Calculations on orthorhombic phosphorus (P) (space group Cmce) (A17 type, a < c < b, (010)[101] shear with the other stress components relaxed) with r²SCAN+rVV10 (remark: this method missed its lab check) yield an ideal shear strength (first maximum of the true stress) of 0.70 GPa and a ratio of ideal shear strength to shear modulus of 0.191. With DFT-r2SCAN, we obtain for cubic metallic rhodium (Rh) (space group Fm3̄m) (under (110)[11̄0] shear, all other stress components relaxed) (remark: this method missed its lab check; run without spin, though a magnetic state lies lower at the highest stress; in r2SCAN an instability sets in before the peak) an ideal shear strength (first maximum of the true stress) of 19.3 GPa and a ratio of ideal shear strength to shear modulus of 0.152. Calculations on tetragonal pentatungsten trisilicide (W₅Si₃) (space group I4/mcm) (W₅Si₃-type crystal, [001] shear loading on (110), cell otherwise free to relax) with RPBE (remark: the same calculation in r2SCAN missed its lab check) yield an ideal shear strength (first maximum of the true stress) of 14.5 GPa. With RPBE, we obtain for cubic titanium mononitride (TiN) (space group Fm3̄m) (under (111)[11̄0] shear, all other stress components relaxed) (remark: the same calculation in r2SCAN missed its lab check; in r2SCAN an instability sets in before the peak) an ideal shear strength (first maximum of the true stress) of 29.1 GPa. With RPBE, we obtain for Hf (space group P63/mmc) (in shear on (0001) along [2-1-10], other stresses relaxed) (remark: the same calculation in r2SCAN missed its lab check) an ideal shear strength (first maximum of the true stress) of 5.92 GPa.